Calculated properties

When tetragonal (P42/nmc) Hf0.25Zr0.75O2 with Al on 6.25% of the cation sites and compensating vacancies on 1.56% of the O sites (stress-free, one quasi-random Zr23Hf7Al2O63 cell) is calculated with r2SCAN+rVV10 (remark: the cell is held, and may deform if free), the mean Z* of Al is 3.24 e, the mean Z* of Zr is 5.35 e, the mean Z* of Hf is 5.25 e and the mean Z* of O is -2.64 e. When monoclinic (P21/c) ZrO2 with Al on 12.5% of the cation sites and compensating vacancies on 3.12% of the O sites (clamped to the polar phase's (001) plane at +2% biaxial strain, in its own lowest orientation, one quasi-random Zr28Al4O62 cell) is calculated with r2SCAN+rVV10, the mean Z* of Al is 3.43 e, the mean Z* of Zr is 5.18 e and the mean Z* of O is -2.56 e.